DFT results

Bi2Al4O9 in Pbam, (010) surface plane / r2SCAN+rVV10 / surface energy 1.08 J/m2